Simulation summary

Task: estimate the PBE result for rhombohedral ordered Mg3P0.5As1.5 [R-3m].
Answer: calculated band-gap energy 0.38 eV

Q: What does GLLB-SC give for hexagonal MoTe2 (biaxially strained by +1.5% in the (0001) plane, cell otherwise fixed)?
A: The directionally averaged hole effective mass (harmonic mean) is 1.363 m_0.